First-principles data

Crystal, Case, Theory, Remark, Reaction threshold energy from thermochemistry at 0 K [eV]
process OsI(g) + e⁻ → Os(g) + I⁺(g) + 2e⁻, -, r²SCAN-D4//ωB97X-D3(BJ), "not checked against measurements; includes a large, rough spin-orbit shift; an electronic state is unsure", 13.17
the gas-phase dissociative ionization e⁻ + AsH2(NCO) → AsH(NCO) + H⁺ + 2 e⁻, -, ωB97M-V//ωB97X-D3(BJ), not checked against measurements, 16.36
gas-phase dissociative electron attachment e⁻ + VCl3(NHMe) → VCl2(NHMe) + Cl⁻, -, ωB97M-V//ωB97X-D3(BJ), not checked against measurements, -0.32
electron-induced dipolar dissociation of gaseous AlCl(NCO) into AlCl⁺ and NCO⁻, -, B2GP-PLYP-D3(BJ)//ωB97X-D3(BJ), not checked against measurements, 8.83
dissociative ionization of gaseous TiO(OH) by electron impact to give TiO + OH⁺ + 2 e⁻, -, ωB97M-V//ωB97X-D3(BJ), not checked against measurements, 17.66
gas-phase dissociative electron attachment e⁻ + GaH2(NEtMe) → GaH(NEtMe) + H⁻, -, r²SCAN-D4//ωB97X-D3(BJ), not checked against measurements, 2.67
gas-phase dissociative ionization e⁻ + nPrOH → CH3CH2CHOH + H⁺ + 2 e⁻, parent molecule: 1-propanol, PBE0-D3(BJ)//ωB97X-D3(BJ), -, 17.47
gas-phase dissociative ionization e⁻ + In(allyl)Me2 → In(allyl)Me⁺ + CH3 + 2 e⁻, -, PBE0-D3(BJ)//ωB97X-D3(BJ), not checked against measurements, 8.42
gas-phase dissociative electron attachment e⁻ + BMe2Et → BMe2⁻ + C2H5, -, PBE0-D3(BJ)//ωB97X-D3(BJ), not checked against measurements, 4.21
dissociative electron attachment to gas-phase SiH2Cl2 yielding SiHCl2⁻ + H, -, PBE0-D3(BJ)//ωB97X-D3(BJ), not checked against measurements, 1.45
gas-phase dissociative ionization e⁻ + IrCp(CO)(SMe2) → Ir(CO)(SMe2)⁺ + Cp + 2 e⁻, -, B2GP-PLYP-D3(BJ)//ωB97X-D3(BJ), not checked against measurements; a ground state's spin is unsure, 11.23
gas-phase ion-pair formation e⁻ + TeH(iPr) → TeH⁻ + iPr⁺ + e⁻, -, r²SCAN-D4//ωB97X-D3(BJ), not checked against measurements, 7.26
gas-phase dissociative electron attachment e⁻ + GeH(OMe)2 → GeH(OMe)⁻ + OCH3, -, CCSD(T)//ωB97X-D3(BJ), not checked against measurements, 1.58
the gas-phase dissociative electron attachment e⁻ + SiF(OH) → Si(OH) + F⁻, -, B2GP-PLYP-D3(BJ)//ωB97X-D3(BJ), not checked against measurements, 3.12
the gas-phase ion-pair formation e⁻ + n-C4F9 → CF3CF2CF2CF⁺ (rearranged) + F⁻ + e⁻, parent molecule: nonafluorobutyl radical, PBE0-D3(BJ)//ωB97X-D3(BJ), not checked against measurements, 10.85
the gas-phase dissociative ionization e⁻ + Te(iPr)F → Te(iPr)⁺ + F + 2 e⁻, -, CCSD(T)//ωB97X-D3(BJ), not checked against measurements, 11.70
reaction Rh(CO)2(NO)(g) + e⁻ → Rh(CO)(NO)⁺(g) + CO(g) + 2e⁻, -, CCSD(T)//ωB97X-D3(BJ), not checked against measurements; some of this molecule's thresholds have a large triples correction; spin-contaminated, 9.74
"dissociative electron ionisation of an isolated OsO3F2 molecule into OsO2F2⁺, atomic oxygen and 2 outgoing electrons", -, PBE0-D3(BJ)//ωB97X-D3(BJ), not checked against measurements, 13.80
the gas-phase dissociative ionization e⁻ + SiH(SiH3)2 → Si(SiH3)2⁺ + H + 2 e⁻, -, CCSD(T)//ωB97X-D3(BJ), not checked against measurements, 10.96
dissociative electron attachment to gas-phase MgCl(OH) yielding Mg(OH)⁻ + Cl, -, PBE0-D3(BJ)//ωB97X-D3(BJ), not checked against measurements, 3.56
reaction AsI(g) + e⁻ → As⁺(g) + I⁻(g) + e⁻, -, ωB97M-V//ωB97X-D3(BJ), not checked against measurements; an atom's spin-orbit lowering may be too small, 8.68
gas-phase dissociative ionization e⁻ + AlMeI2 → AlMeI + I⁺ + 2 e⁻, -, ωB97M-V//ωB97X-D3(BJ), not checked against measurements, 13.85
dissociative electron attachment to gas-phase MnBr(CO) yielding Mn(CO)⁻ + Br, -, PBE0-D3(BJ)//ωB97X-D3(BJ), not checked against measurements, 3.35
the gas-phase dissociative ionization e⁻ + SbCl2(SMe) → SbCl(SMe)⁺ + Cl + 2 e⁻, -, r²SCAN-D4//ωB97X-D3(BJ), not checked against measurements, 10.83